First-principles data

Within r²SCAN, AlLa3Mg (Cmcm) is found to have a mean Bader basin volume (La) of 31.5 Å³, a mean Bader basin volume (Mg) of 24.2 Å³ and a mean Bader basin volume (Al) of 37.4 Å³.

Fe3Ni (P4/mmm) was studied in r²SCAN, where its mean Bader basin volume (Fe) equals 11.6 Å³ and its mean Bader basin volume (Ni) equals 11.6 Å³.

Within r²SCAN, Au2SSe3Y6 (C2/m) is found to have a mean Bader basin volume (Y) of 15.9 Å³, a mean Bader basin volume (Au) of 35.4 Å³, a mean Bader basin volume (Se) of 31.9 Å³ and a mean Bader basin volume (S) of 29.4 Å³.

Within r²SCAN, KMo2O8Rb3 (P-3m1) is found to have a mean Bader basin volume (Rb) of 27.3 Å³, a mean Bader basin volume (K) of 18.5 Å³, a mean Bader basin volume (Mo) of 11.2 Å³ and a mean Bader basin volume (O) of 19.7 Å³.

PtSbTi6 (Pm-3) was studied in r²SCAN, where its mean Bader basin volume (Ti) equals 12.9 Å³, its mean Bader basin volume (Pt) equals 28.5 Å³ and its mean Bader basin volume (Sb) equals 27.5 Å³.

Ag4Au5Mn (P4/mmm) was studied in r²SCAN, where its mean Bader basin volume (Mn) equals 11.4 Å³, its mean Bader basin volume (Ag) equals 15.8 Å³ and its mean Bader basin volume (Au) equals 19.8 Å³.

Within r2SCAN+rVV10, K2SiSeS2 (C2/m) is found to have a mean Bader basin volume (K) of 22.1 Å³, a mean Bader basin volume (Si) of 6.6 Å³, a mean Bader basin volume (Se) of 43.8 Å³ and a mean Bader basin volume (S) of 36.5 Å³.

GaHf4Zn3 (Pmm2) was studied in r²SCAN, where its mean Bader basin volume (Hf) equals 17.2 Å³, its mean Bader basin volume (Zn) equals 18.7 Å³ and its mean Bader basin volume (Ga) equals 20.3 Å³.

B2CaNiRu (I-4m2) was studied in r²SCAN, where its mean Bader basin volume (Ca) equals 13.3 Å³, its mean Bader basin volume (Ni) equals 12.5 Å³, its mean Bader basin volume (Ru) equals 17.5 Å³ and its mean Bader basin volume (B) equals 12.6 Å³.

Cl7Mo2O2Tl (P-1) was studied in r2SCAN+U+rVV10, where its mean Bader basin volume (Tl) equals 29.9 Å³, its mean Bader basin volume (Mo) equals 11.6 Å³, its mean Bader basin volume (O) equals 18.0 Å³ and its mean Bader basin volume (Cl) equals 27.8 Å³.

Within r²SCAN, VGa12Al6 (R-3) is found to have a mean Bader basin volume (V) of 12.8 Å³, a mean Bader basin volume (Ga) of 20.5 Å³ and a mean Bader basin volume (Al) of 12.8 Å³.

Ag4Al9Ba (I4/mcm) was studied in r²SCAN, where its mean Bader basin volume (Ba) equals 26.8 Å³, its mean Bader basin volume (Ag) equals 24.8 Å³ and its mean Bader basin volume (Al) equals 15.2 Å³.

Rh2SbTe3 (Pm) was studied in r²SCAN, where its mean Bader basin volume (Rh) equals 18.6 Å³, its mean Bader basin volume (Sb) equals 24.3 Å³ and its mean Bader basin volume (Te) equals 26.8 Å³.

Cr3PdS6 (R-3) was studied in r²SCAN, where its mean Bader basin volume (Pd) equals 14.8 Å³, its mean Bader basin volume (Cr) equals 9.4 Å³ and its mean Bader basin volume (S) equals 22.2 Å³.

Within r²SCAN, La3RuSn (Pm) is found to have a mean Bader basin volume (La) of 26.6 Å³, a mean Bader basin volume (Ru) of 29.0 Å³ and a mean Bader basin volume (Sn) of 44.3 Å³.

BrF2HgNa (P21/m) was studied in r2SCAN+rVV10, where its mean Bader basin volume (Na) equals 8.9 Å³, its mean Bader basin volume (Hg) equals 20.4 Å³, its mean Bader basin volume (Br) equals 37.4 Å³ and its mean Bader basin volume (F) equals 14.8 Å³.